ordered BaZn0.5Hg0.5O2 in P2/m, #10, 1/1 SL / SevenNet-l3i5 (machine-learned potential) / Voigt–Reuss–Hill shear modulus 11.97 GPa / Young's modulus (Voigt–Reuss–Hill average) 32.86 GPa / Poisson's ratio (Voigt–Reuss–Hill average) 0.372 / polycrystalline P-wave velocity 3.365 km/s / transverse acoustic velocity vT in polycrystalline form 1.520 km/s / θD from elastic constants 176.4 K
V2Pd in P4/nmm, #129 / PET-OMat-S (machine-learned potential) / Voigt–Reuss–Hill shear modulus 44.54 GPa / Young's modulus (Voigt–Reuss–Hill average) 123.1 GPa / elastic stiffness constant C11 225.1 GPa / elastic stiffness constant C12 151.7 GPa / elastic stiffness constant C13 148.7 GPa / elastic stiffness constant C33 211.9 GPa
FeCoPt6 in Fm-3m, #225, 1/1 SL / DFT (PBEsol) / Voigt–Reuss–Hill shear modulus 99.64 GPa / Young's modulus (Voigt–Reuss–Hill average) 265.0 GPa / Poisson's ratio (Voigt–Reuss–Hill average) 0.330 / polycrystalline P-wave velocity 4.567 km/s / transverse acoustic velocity vT in polycrystalline form 2.302 km/s / θD from elastic constants 317.4 K
alpha-diplatinum silicide / DFT (PBEsol) (remark: doubtful: differences from other cells or methods may come from unequal k-meshes, smearings or other settings) / Voigt–Reuss–Hill shear modulus 69.04 GPa / Young's modulus (Voigt–Reuss–Hill average) 188.3 GPa / elastic stiffness constant C13 193.1 GPa / elastic stiffness constant C33 259.5 GPa
SrMgCoGa2 in P4/mmm, #123 / r2SCAN meta-GGA (remark: doubtful) / Voigt–Reuss–Hill shear modulus 36.73 GPa / Young's modulus (Voigt–Reuss–Hill average) 92.21 GPa / elastic stiffness constant C11 183.1 GPa / elastic stiffness constant C12 9.93 GPa / elastic stiffness constant C13 7.18 GPa / elastic stiffness constant C33 152.7 GPa
ZrPdPtGe2 in I-4m2 / PET-OMAD-S (machine-learned potential) / Voigt–Reuss–Hill shear modulus 21.58 GPa / Young's modulus (Voigt–Reuss–Hill average) 61.88 GPa / elastic stiffness constant C11 161.2 GPa / elastic stiffness constant C12 143.0 GPa / elastic stiffness constant C13 147.2 GPa / elastic stiffness constant C33 240.1 GPa
MgMnMo2O8 in P-1, 2 + 2 superlattice / SevenNet-0 (machine-learned potential) (remark: not the ground state) / Voigt–Reuss–Hill shear modulus 34.77 GPa / Young's modulus (Voigt–Reuss–Hill average) 94.77 GPa / Poisson's ratio (Voigt–Reuss–Hill average) 0.363 / polycrystalline P-wave velocity 5.847 km/s / transverse acoustic velocity vT in polycrystalline form 2.713 km/s / θD from elastic constants 400.8 K
Hg2SeS in P-4m2, 3 + 3 superlattice / CHGNet 0.3.0 (machine-learned potential) / Voigt–Reuss–Hill shear modulus 6.15 GPa / Young's modulus (Voigt–Reuss–Hill average) 17.66 GPa / Poisson's ratio (Voigt–Reuss–Hill average) 0.437 / polycrystalline P-wave velocity 2.728 km/s / transverse acoustic velocity vT in polycrystalline form 0.913 km/s / θD from elastic constants 100.8 K
Zr2TaVN2 in P4mm / PET-OMat-S (machine-learned potential) / Voigt–Reuss–Hill shear modulus 108.7 GPa / Young's modulus (Voigt–Reuss–Hill average) 277.0 GPa / elastic stiffness constant C11 317.8 GPa / elastic stiffness constant C12 148.7 GPa / elastic stiffness constant C13 132.3 GPa / elastic stiffness constant C33 376.3 GPa
Au2ZnGeTe4 in I-4, #82 / PET-OMat-S (machine-learned potential) / Voigt–Reuss–Hill shear modulus 17.58 GPa / Young's modulus (Voigt–Reuss–Hill average) 46.60 GPa / elastic stiffness constant C11 60.44 GPa / elastic stiffness constant C12 37.68 GPa / elastic stiffness constant C13 36.98 GPa / elastic stiffness constant C33 56.41 GPa
HfZrCSi in Pm / SevenNet-l3i5 (machine-learned potential) / Voigt–Reuss–Hill shear modulus 86.90 GPa / Young's modulus (Voigt–Reuss–Hill average) 219.6 GPa / maximum zone-centre vibrational frequency of the computational cell 547.1 cm-1 / Poisson's ratio (Voigt–Reuss–Hill average) 0.264 / polycrystalline P-wave velocity 5.686 km/s / transverse acoustic velocity vT in polycrystalline form 3.221 km/s
V4MnCrAl2 in Pmmm, #47, 2/2 SL / PET-OMat-S (machine-learned potential) / Voigt–Reuss–Hill shear modulus 57.21 GPa / Young's modulus (Voigt–Reuss–Hill average) 151.5 GPa / Poisson's ratio (Voigt–Reuss–Hill average) 0.324 / polycrystalline P-wave velocity 6.168 km/s / transverse acoustic velocity vT in polycrystalline form 3.145 km/s / θD from elastic constants 445.2 K